Si at the Σ9 (221)[1$\bar{1}$0] symmetric tilt boundary in face-centred cubic Cu, substituting for Cu, 2.61 solute atoms per nm²; PBEsol + Landauer transport (remark: the same calculation in r2SCAN missed its lab check on pure metals' clean boundaries; may not be converged); specific resistance added to the clean boundary's 0.034 fΩ m²; specific resistance 0.281 fΩ m²; mean electron reflection probability 24.2 %; Landauer conductance per area 0.8636 ×10¹⁵ S/m²
Al-doped Σ3 (110) twist grain boundary of bcc Mo, substituting for Mo, 1.19 solute atoms per nm²; r2SCAN + Landauer transport (remark: this method missed its lab check on pure metals' clean boundaries; the solute hardly binds there; the solute's site lies off the boundary plane; may not be converged); specific resistance added to the clean boundary's 0.13 fΩ m²; specific resistance 0.890 fΩ m²; mean electron reflection probability 50.7 %; Landauer conductance per area 0.5699 ×10¹⁵ S/m²